At the optB86b-vdW on r2SCAN geometries level, Mo replacing Nb (MoNb) in NNb₂ [#162] (rich limits from the elemental reference phases or the onset of spontaneous vacancy formation, neglecting secondary compound phases) (remark: not checked against measurements) shows a solution energy (Nb-rich, Mo from bulk Mo) of 0.99 eV and a solution energy (N-rich, Mo from bulk Mo) of -0.59 eV.
At the r2SCAN on r2SCAN+rVV10 geometries level, one Ar atom in low-density non-crystalline SiO₂ (most stable site in a single supercell, center 3.45 Å from the nearest unperturbed host atom, shortest guest–host distance d(Ar–O) = 3.46 Å) (remark: not checked against measurements; the glass is a bond-switching model) shows a solution energy (from the free gas, negative if bound) of -0.10 eV.
At the PBEsol on r2SCAN geometries level, Co replacing Nb (CoNb) in NNb [#187] (rich limits from the elemental reference phases or the onset of spontaneous vacancy formation, neglecting secondary compound phases) (remark: not checked against measurements) shows a solution energy (Nb-rich, Co from bulk Co) of 3.52 eV and a solution energy (N-rich, Co from bulk Co) of 0.86 eV.
At the r2SCAN+rVV10 level, one NH3 molecule in a-Si₄O₅N₂ (most stable site in a single supercell, center 2.17 Å from the nearest unperturbed host atom, shortest guest–host distance d(N–Si) = 1.98 Å) (remark: not checked against measurements; a learned potential made the glass) shows a solution energy (from the free gas, negative if bound) of -1.09 eV and a zero-point correction to the solution energy of 0.18 eV.
At the PBEsol on rescaled r2SCAN geometries level, the Cl–vacancy complex in Pd [#225] (Cl coordination: 12 Pd, incl. E_f(vacancy), Cl source: HCl, H₂ released) (remark: not checked against measurements; run without spin, though r2SCAN would give the crystal moments) shows a solution energy (without zero-point energy) of 2.29 eV and a solution energy (with zero-point energy from r2SCAN) of 2.26 eV.
At the HSE06 on r2SCAN geometries level, Ru interstitial in a-SiBCN with 8% H (total charge -1, E_F halfway between the band edges, sample mean over cells with the metal at each cell's lowest-energy site) (remark: not checked against measurements; the glass is a bond-switching model; the guest binds to a flaw of the glass in some cells; the glass settled further in some cells) shows a solution energy (against a free Ru atom) of -3.94 eV.
According to DD-PBE0 on r2SCAN geometries, an interstitial Ga atom in amorphous hydrogenated silicon carbonitride, a-SiCN:H, containing 21 at.% H (charge state q = 0, lowest-energy site per supercell, averaged over supercells) (remark: not checked against measurements; the glass is a bond-switching model; the guest binds to a flaw of the glass in some cells; the glass settled further in some cells) has a solution energy (against a free Ga atom) of -2.44 eV.
At the r2SCAN on r2SCAN+rVV10 geometries level, one HCl molecule in a-Si:H with 10 at.% H (H₁₂Si₁₀₈ model) (most stable site in a single supercell, center 2.52 Å from the nearest unperturbed host atom, shortest guest–host distance d(Cl–H) = 2.56 Å) (remark: not checked against measurements; a learned potential made the glass; for the intact gas, which may also react with the glass) shows a solution energy (from the free gas, negative if bound) of -0.11 eV.
At the PBE0-D3(BJ) on r2SCAN+rVV10 geometries level, one NO molecule in non-crystalline silicon oxycarbide containing 9 atom % C but no H (simulation cell Si₄₂C₁₀O₆₄) (most stable site in a single supercell, center 3.09 Å from the nearest unperturbed host atom, shortest guest–host distance d(N–O) = 2.87 Å) (remark: not checked against measurements; the glass is a bond-switching model; the search can miss sites where the gas takes an electron or reacts) shows a solution energy (from the free gas, negative if bound) of -0.30 eV.
According to RPBE on r2SCAN geometries, Au replacing Al (AuAl) in AlRu [#221] (rich limits from the elemental reference phases or the onset of spontaneous vacancy formation, neglecting secondary compound phases) (remark: not checked against measurements) has a solution energy (Ru-rich, Au from bulk Au) of 1.39 eV and a solution energy (Al-rich, Au from bulk Au) of 2.66 eV.
At the r2SCAN+rVV10 on rescaled r2SCAN geometries level, an O interstitial (Oᵢ) in AlTi [#123] (energetically preferred site, O with 1 Al and 4 Ti neighbors, H₂O as the O source, H₂ released) (remark: not checked against measurements; run without spin, though r2SCAN would give the crystal moments) shows a solution energy (without zero-point energy) of -1.29 eV and a solution energy (with zero-point energy from r2SCAN) of -1.51 eV.
According to r2SCAN on r2SCAN+rVV10 geometries, one N2 molecule in amorphous sp²-bonded BN (at one cell's lowest site, centred 2.8 Å from the nearest atom of the undisturbed glass, closest contact N to B 2.72 Å) (remark: not checked against measurements; the glass is a bond-switching model; for the intact gas, which may also react with the glass) has a solution energy (from the free gas, negative if bound) of 0.17 eV.
At the RPBE on r2SCAN geometries level, Ir on Rh's site in Rh [Fm-3m] (remark: not checked against measurements) shows a solution energy (against bulk Ir) of -0.07 eV.
According to HSE06 on r2SCAN geometries, an extra Mg atom in amorphous In2O3 (charge +2, Fermi level at mid-gap, mean over cells' lowest sites) (remark: not checked against measurements; a learned potential made the glass) has a solution energy (against a free Mg atom) of -7.18 eV.
At the HSE06 on r2SCAN geometries level, interstitial Co in a-SiN:H with 20 at.% H (total charge +3, E_F halfway between the band edges, sample mean over cells with the metal at each cell's lowest-energy site) (remark: not checked against measurements; the glass is a bond-switching model; charge or spin leaves the guest in some cells; an electronic state is unsure) shows a solution energy (against a free Co atom) of 1.38 eV.
At the RPBE on r2SCAN geometries level, W replacing Ta (WTa) in N₃Ta₄ [#139] (ordered phase, most stable inequivalent site, chemical-potential limits set by the elemental phases or by vacancies forming spontaneously, no other compounds considered) (remark: not checked against measurements) shows a solution energy (Ta-rich, W from bulk W) of 1.05 eV and a solution energy (N-rich, W from bulk W) of 0.97 eV.
According to PBEsol on r2SCAN geometries, a Cu interstitial (Cuᵢ) in AlCV₂ [#194] (remark: not checked against measurements) has a solution energy (against bulk Cu) of 2.08 eV.
At the RPBE on r2SCAN geometries level, Al on N's site in Nb4N3 [I4/mmm] (the lowest of the inequivalent sites) (remark: not checked against measurements) shows a solution energy (against bulk Al and N2) of 6.56 eV.
At the r2SCAN on r2SCAN+rVV10 geometries level, one Cl2 molecule in Si₄₆N₃₂C₂₆H₂₈ model of a-SiCN:H at 21 at% H (most stable site in a single supercell, center 1.77 Å from the nearest unperturbed host atom, shortest guest–host distance d(Cl–H) = 1.93 Å) (remark: not checked against measurements; the glass is a bond-switching model; for the intact gas, which may also react with the glass) shows a solution energy (from the free gas, negative if bound) of 1.35 eV.
According to DFT-r2SCAN, Ag on Ti's site in TiSi2 [Fddd] (rich limits set by the pure elements or spontaneous vacancies, ignoring other compounds) (remark: not checked against measurements) has a solution energy (Ti-rich, Ag from bulk Ag) of 3.72 eV and a solution energy (Si-rich, Ag from bulk Ag) of 2.13 eV.
At the DFT-r2SCAN level, B trapped at a vacancy of Si in RuSi [Pm-3m] (B next to 4 Ru and 1 Si, including the vacancy's formation, B taken from B2H6 with release of H2, removed Si referred to the pure element) (remark: not checked against measurements) shows a solution energy (without zero-point energy) of 1.71 eV and a solution energy (with zero-point energy) of 1.36 eV.
At the DFT-r2SCAN level, indium interstitial in amorphous W₂N (initially placed in the largest voids and relaxed, averaged over sites) (remark: not checked against measurements; a learned potential made the glass; the glass settled further at some sites) shows a solution energy (against bulk In) of 1.20 eV.
According to optB86b-vdW on r2SCAN geometries, Na replacing Ni (NaNi) in AlNi [#221] (rich limits from the elemental reference phases or the onset of spontaneous vacancy formation, neglecting secondary compound phases) (remark: not checked against measurements) has a solution energy (Ni-rich, Na from bulk Na) of 3.23 eV and a solution energy (Al-rich, Na from bulk Na) of 2.17 eV.
At the PBE0-D3(BJ) on r2SCAN+rVV10 geometries level, one HCl molecule in OSG (SiCOH) with one methyl group per three Si atoms (modeled as Si₃₀C₁₀O₅₅H₃₀) (most stable site in a single supercell, center 2.58 Å from the nearest unperturbed host atom, shortest guest–host distance d(H–O) = 1.78 Å) (remark: not checked against measurements; the glass is a bond-switching model) shows a solution energy (from the free gas, negative if bound) of -0.43 eV.
According to PBE0-D3(BJ) on r2SCAN+rVV10 geometries, one He atom in a-AlN (most stable site in a single supercell, center 2.29 Å from the nearest unperturbed host atom, shortest guest–host distance d(He–Al) = 2.34 Å) (remark: not checked against measurements; a learned potential made the glass) has a solution energy (from the free gas, negative if bound) of 0.50 eV.
At the RPBE on r2SCAN geometries level, Al replacing N (Al_{N}) in NV₂ [#162] (energetically preferred site among the inequivalent ones) (remark: not checked against measurements) shows a solution energy (against bulk Al and N2) of 6.39 eV.
At the DD-PBE0 on r2SCAN geometries level, an extra Sr atom in fluorosilicate glass (SiOF) with 7% F (charge 0, mean over cells' lowest sites) (remark: not checked against measurements; the glass is a bond-switching model) shows a solution energy (against a free Sr atom) of -1.69 eV.
According to DD-PBE0 on r2SCAN geometries, Cu interstitial in a-SiOCN with 11% H (total charge -1, E_F halfway between the band edges, sample mean over cells with the metal at each cell's lowest-energy site) (remark: not checked against measurements; the glass is a bond-switching model) has a solution energy (against a free Cu atom) of -0.62 eV.
At the optB86b-vdW on r2SCAN geometries level, Cu replacing Si (CuSi) in MoSi₂ [#139] (remark: not checked against measurements; may not be converged with the cell's size) shows a solution energy (against bulk Cu and bulk Si) of 1.32 eV.
According to PBEsol on r2SCAN geometries, Ni replacing C (NiC) in CTa [#225] (rich limits from the elemental reference phases or the onset of spontaneous vacancy formation, neglecting secondary compound phases) (remark: not checked against measurements) has a solution energy (Ta-rich, Ni from bulk Ni) of 1.86 eV and a solution energy (C-rich, Ni from bulk Ni) of 2.29 eV.
According to r2SCAN+rVV10 on r2SCAN geometries, an extra Ga atom in amorphous Si4O5N2 (charge +3, Fermi level at mid-gap, mean over cells' lowest sites) (remark: not checked against measurements; a learned potential made the glass) has a solution energy (against bulk Ga) of 5.26 eV and a solution energy (against a free Ga atom) of 2.23 eV.
At the PBEsol on r2SCAN geometries level, an extra Pd atom in amorphous W2N (relaxed from the largest voids, mean over sites) (remark: not checked against measurements; a learned potential made the glass) shows a solution energy (against bulk Pd) of 0.11 eV.